[HSE06] alpha-NiMoO₄, (001) in-plane biaxial strain of +1.6%: magnetic moment = 0.3 μ_B/atom
[PBEsol+SOC] MnAg₉Au₂ (space group P4/mmm): magnetic moment = 0.3 μ_B/atom
[HLE17] CsScCuF₆ (space group P312): magnetic moment = 0.1 μ_B/atom
[r²SCAN+D3(BJ)-ATM] RbV₂S₂O (space group P4/mmm), fixed CsV₂S₂O cell: magnetic moment = 0.0 μ_B/atom
[r2SCAN] NiV₂O₆ (space group Cmmm), fixed NiTa₂O₆ cell: magnetic moment = 0.2 μ_B/atom
[PBEsol] AgMnSe₂ (space group R3m): magnetic moment = 0.9 μ_B/atom
[r2SCAN] CrFe₄Rh (space group F4̄3m): magnetic moment = 2.5 μ_B/atom
[PBEsol] Mn₂Co₃GaS₈ (space group R3̄m) (remark: not the ground state): magnetic moment = 0.6 μ_B/atom
[r²SCAN+D3(BJ)] C₂₀H₁₆Br₄FeS₈Se₈ (space group P1̄), (010) in-plane biaxial strain of -0.8%: magnetic moment = 0.1 μ_B/atom
[PBEsol] Tm₂PdPtSb₂ (space group P4̄m2): magnetic moment = 0.5 μ_B/atom
[PBEsol+U] Ba₂UCuO₆ (space group I4/m): magnetic moment = 0.1 μ_B/atom
[HLE17] KCdCrBr₆ (space group P312), (0001) in-plane biaxial strain of -0.5%: magnetic moment = 0.3 μ_B/atom
[HSE06] WCr₂PtC (space group P4/mmm): magnetic moment = 0.0 μ_B/atom
[PBEsol+U+SOC] K₂MnGeF₆ (space group R3̄), (0001) in-plane biaxial strain of -2%: magnetic moment = 0.5 μ_B/atom
[LDA] Sr4CrFeO6 (space group C2/m), +1.6% uniaxial strain along [001], other dimensions held: magnetic moment = 0.0 μ_B/atom
[PBEsol] ZnFe2O4 (space group I41/amd): magnetic moment = 0.0 μ_B/atom